Calculated properties

GFN1-xTB (tight binding) run on ordered WS1.75Te0.25 in No. 8 finished: average volume per atom = 17.4 A^3/atom